formula & space group & functional & remark & formation energy [eV per atom] & measured \\
\hline
La$_{2}$O$_{6}$ScTi & Fm$\bar{3}$m, No. 225 & DFT-r2SCAN & - & -3.60 & - \\
Au$_{2}$O$_{3}$ (auric oxide) & Fdd2, No. 43 & DFT-PBE & - & 0.01 & formation enthalpy -3 kcal/mol \\
Cd3S2Se & I-4m2 & DFT (LDA) & - & -0.62 & - \\
Sn2WCrS8 & Pmm2 & DFT-PBEsol & doubtful: the cells may differ in a second way, such as a distortion that only some of them made, so their differences needn't come from the stated change & -0.35 & - \\
CaHg2Bi2 & P-3m1 & DFT-PBEsol & - & -0.30 & - \\
C$_{2}$O$_{10}$Si$_{3}$ & C2, No. 5 & DFT-r2SCAN & - & -2.16 & - \\
O$_{9}$Pb$_{3}$SnTi$_{2}$ & Cm, No. 8 & DFT-PBE & - & -2.02 & - \\
Ta4NbP5 & P-6m2 & DFT-PBE & doubtful: it includes the strain energy of another functional's geometry & -0.96 & - \\
Al$_{2}$As$_{4}$In$_{3}$N & R3m, No. 160 & PET-OMat-S (machine-learned potential) & - & -0.16 & - \\
ordered In$_{0.5}$Ga$_{0.5}$Te & I222, No. 23 & DFT-PBE & - & -0.29 & - \\
Co$_{2}$Hg$_{9}$K & P6/mmm, No. 191 & DFT-PBE & - & 0.15 & - \\
Ag2Ta8O21 & C2/m & SevenNet-l3i5 (machine-learned potential) & - & -2.52 & - \\